r2SCAN run on FeSn2 [C2/m] finished: modulus of rigidity (G) = 24.2 GPa, Young's modulus E = 63.7 GPa, Poisson ratio (ν) = 0.32, density ρ = 7.61 g/cm3, bulk modulus −V(∂P/∂V) = 54.3 GPa, universal elastic anisotropy index = 0.97
r2SCAN run on W₂Ru₃Ir₃ [#6] finished: modulus of rigidity (G) = 220 GPa, Young's modulus E = 549 GPa, Poisson ratio (ν) = 0.25, density ρ = 18.2 g/cm3, bulk modulus −V(∂P/∂V) = 362 GPa, universal elastic anisotropy index = 0.06
r²SCAN+U run on SrFe₂(SeO₃)₄ [#10] finished: modulus of rigidity (G) = 31.6 GPa, Young's modulus E = 79.3 GPa, Poisson ratio (ν) = 0.25, density ρ = 4.26 g/cm3, bulk modulus −V(∂P/∂V) = 50.5 GPa, universal elastic anisotropy index = 1.2
r2SCAN run on Ca2Pt2Al [Immm] finished: modulus of rigidity (G) = 39.3 GPa, Young's modulus E = 102 GPa, Poisson ratio (ν) = 0.30, density ρ = 7.78 g/cm3, bulk modulus −V(∂P/∂V) = 82.3 GPa, universal elastic anisotropy index = 0.66
r2SCAN run on YNbPt₂Sn₂ [#31] finished: modulus of rigidity (G) = 61.4 GPa, Young's modulus E = 159 GPa, Poisson ratio (ν) = 0.30, density ρ = 10.2 g/cm3, bulk modulus −V(∂P/∂V) = 131 GPa, universal elastic anisotropy index = 0.03
r2SCAN run on Ag₆RuF₁₂ [#148] finished: modulus of rigidity (G) = 8.5 GPa, Young's modulus E = 24.1 GPa, Poisson ratio (ν) = 0.42, density ρ = 5.65 g/cm3, bulk modulus −V(∂P/∂V) = 49.0 GPa, universal elastic anisotropy index = 0.74
r2SCAN run on YSc₄S₄ [#12] finished: modulus of rigidity (G) = 45.7 GPa, Young's modulus E = 117 GPa, Poisson ratio (ν) = 0.28, density ρ = 3.71 g/cm3, bulk modulus −V(∂P/∂V) = 87.8 GPa, universal elastic anisotropy index = 0.76
r2SCAN run on Mg3Ag4In2 [P-3m1] finished: modulus of rigidity (G) = 26.2 GPa, Young's modulus E = 70.2 GPa, Poisson ratio (ν) = 0.34, density ρ = 7.15 g/cm3, bulk modulus −V(∂P/∂V) = 72.9 GPa, universal elastic anisotropy index = 7.1
r2SCAN run on Ag4BiP10 [R3m] finished: modulus of rigidity (G) = 25.2 GPa, Young's modulus E = 66.3 GPa, Poisson ratio (ν) = 0.31, density ρ = 5.03 g/cm3, bulk modulus −V(∂P/∂V) = 58.7 GPa, universal elastic anisotropy index = 1.5
r2SCAN run on antiperovskite Mn₃SnN [#221] finished: modulus of rigidity (G) = 59.4 GPa, Young's modulus E = 146 GPa, Poisson ratio (ν) = 0.23, density ρ = 7.24 g/cm3, bulk modulus −V(∂P/∂V) = 90.1 GPa, universal elastic anisotropy index = 0.18
r2SCAN run on SrY₂In₃ [#123] finished: modulus of rigidity (G) = 20.7 GPa, Young's modulus E = 54.4 GPa, Poisson ratio (ν) = 0.31, density ρ = 5.90 g/cm3, bulk modulus −V(∂P/∂V) = 47.7 GPa, universal elastic anisotropy index = 4.6
r²SCAN+U run on LiFe(HPO₃)₂ [#122] finished: modulus of rigidity (G) = 28.0 GPa, Young's modulus E = 71.1 GPa, Poisson ratio (ν) = 0.27, density ρ = 2.64 g/cm3, bulk modulus −V(∂P/∂V) = 49.7 GPa, universal elastic anisotropy index = 1.7
r2SCAN run on La₆Cu₆O₁₇ [#12] finished: modulus of rigidity (G) = 53.1 GPa, Young's modulus E = 140 GPa, Poisson ratio (ν) = 0.32, density ρ = 6.03 g/cm3, bulk modulus −V(∂P/∂V) = 125 GPa, universal elastic anisotropy index = 0.38
r²SCAN+U run on Na4CoAuO5 [Cmcm] finished: modulus of rigidity (G) = 29.8 GPa, Young's modulus E = 78.3 GPa, Poisson ratio (ν) = 0.31, density ρ = 4.99 g/cm3, bulk modulus −V(∂P/∂V) = 69.8 GPa, universal elastic anisotropy index = 1.2
r2SCAN run on lithium scandium oxide [#141] finished: modulus of rigidity (G) = 87.3 GPa, Young's modulus E = 214 GPa, Poisson ratio (ν) = 0.23, density ρ = 3.44 g/cm3, bulk modulus −V(∂P/∂V) = 114 GPa, universal elastic anisotropy index = 1.1
r²SCAN+rVV10 run on C₉H₃Co₂FO₆ [#15] finished: modulus of rigidity (G) = 18.7 GPa, Young's modulus E = 49.9 GPa, Poisson ratio (ν) = 0.34, density ρ = 2.54 g/cm3, bulk modulus −V(∂P/∂V) = 34.6 GPa, universal elastic anisotropy index = 28